Calculated properties

[r2SCAN meta-GGA] a-Ge36S33Se31 (remark: a learned potential made the glass): static dielectric constant = 8.83
[r2SCAN meta-GGA] amorphous 72.6SnO2–22.1MgO–5.3In2O3 (mol%) (remark: a learned potential made the glass): static dielectric constant = 14.0
[r2SCAN meta-GGA] a-Al0.67B0.33O0.782N0.479 (remark: a learned potential made the glass): static dielectric constant = 7.92
[r2SCAN meta-GGA] a-Ge38In9Se53 (remark: a learned potential made the glass): static dielectric constant = 20.7
[r2SCAN meta-GGA] amorphous 29.4Al2O3–52.9HfO2–17.6Ta2O5 (mol%) (remark: a learned potential made the glass): static dielectric constant = 15.3
[r2SCAN meta-GGA] a-Si0.53Mg0.47O0.568N0.641 (remark: a learned potential made the glass): static dielectric constant = 9.74
[r2SCAN meta-GGA] a-Si0.7Y0.24Al0.06O0.74N0.74 (remark: a learned potential made the glass): static dielectric constant = 10.3
[r2SCAN meta-GGA] amorphous Ge26As17Te39Se18 (remark: a learned potential made the glass): static dielectric constant = 20.0
[r2SCAN meta-GGA] amorphous 49.1ZrO2–13.8La2O3–25.2SiO2–11.9Y2O3 (mol%) (remark: a learned potential made the glass): static dielectric constant = 19.5
[r2SCAN meta-GGA] a-As20Ge9Se40Te31 (remark: a learned potential made the glass): static dielectric constant = 15.5
[r2SCAN meta-GGA] amorphous 75SiO2–8.7Al2O3–16.3CaO (mol%) (remark: a learned potential made the glass): static dielectric constant = 5.75
[r2SCAN meta-GGA] a-As27Se42S31 (remark: a learned potential made the glass): static dielectric constant = 8.92
[r2SCAN meta-GGA] a-Si0.7Al0.23Y0.07O0.489N0.908 (remark: a learned potential made the glass): static dielectric constant = 9.21
[r2SCAN meta-GGA] amorphous 36.6Ga2O3–40.3SnO2–12.7In2O3–10.4ZnO (mol%) (remark: a learned potential made the glass): static dielectric constant = 13.2
[r2SCAN meta-GGA] a-Si0.83B0.17O1.254N0.441 (remark: a learned potential made the glass): static dielectric constant = 5.02
[r2SCAN meta-GGA] amorphous 45.5SiO2–19.5P2O5–24.7ZrO2–10.4B2O3 (mol%) (remark: a learned potential made the glass): static dielectric constant = 6.04
[r2SCAN meta-GGA] a-As35Sb24Se41 (remark: a learned potential made the glass): static dielectric constant = 18.1
[r2SCAN meta-GGA] amorphous 91.3ZrO2–4.9Al2O3–3.8Ta2O5 (mol%) (remark: a learned potential made the glass): static dielectric constant = 21.4
[r2SCAN meta-GGA] amorphous 33.3Y2O3–38.7SiO2–28ZrO2 (mol%) (remark: a learned potential made the glass): static dielectric constant = 14.8
[r2SCAN meta-GGA] a-La0.55Si0.24Zr0.21O0.792N0.622 (remark: a learned potential made the glass): static dielectric constant = 24.3
[r2SCAN meta-GGA] amorphous La37Sc24Ti23Zr16 oxide (remark: a learned potential made the glass): static dielectric constant = 22.2
[r2SCAN meta-GGA] a-Ge50Ga6Te44 (remark: a learned potential made the glass): static dielectric constant = 28.6
[r2SCAN meta-GGA] amorphous Hf64La18Y11Al7 oxide (remark: a learned potential made the glass): static dielectric constant = 18.5
[r2SCAN meta-GGA] amorphous Sn56In39Si5 oxide (remark: a learned potential made the glass): static dielectric constant = 14.4
[r2SCAN meta-GGA] a-Ge23Sb8Se49Te20 (remark: a learned potential made the glass): static dielectric constant = 14.3
[r2SCAN meta-GGA] a-Si0.57Al0.43O0.68N0.737 (remark: a learned potential made the glass): static dielectric constant = 8.39
[r2SCAN meta-GGA] amorphous Zn47In28Sn25 oxide (remark: a learned potential made the glass): static dielectric constant = 14.0
[r2SCAN meta-GGA] amorphous 44.9Al2O3–55.1HfO2 (mol%) (remark: a learned potential made the glass): static dielectric constant = 12.3
[r2SCAN meta-GGA] amorphous 21.5TiO2–6.2GeO2–2.6La2O3–69.7TeO2 (mol%) (remark: a learned potential made the glass): static dielectric constant = 22.1
[r2SCAN meta-GGA] amorphous Al37Hf36Si27 oxynitride with 30% N (remark: a learned potential made the glass): static dielectric constant = 11.9
[r2SCAN meta-GGA] amorphous 41.8Al2O3–41.1TiO2–17ZrO2 (mol%) (remark: a learned potential made the glass): static dielectric constant = 15.0
[r2SCAN meta-GGA] amorphous Si59Al25La16 oxynitride with 27% N (remark: a learned potential made the glass): static dielectric constant = 9.70